Computed values

the polar Pca2₁ phase of HfO2 with 6.25 cat.% Sc and compensating vacancies on 1.56% of O sites ((111) film, biaxial strain ε = +1%, one quasi-random cation arrangement in a Hf30Sc2O63 cell) was studied in r2SCAN+rVV10, where its mean polar displacement of the anions from their fluorite sites equals 0.263 Å.